Calculated properties

With PBEsol+SOC, we obtain for Sc2GaN3 (space group Pmmm) (on the lattice of Sc2InN3) a calculated smallest direct gap of 0.526 eV.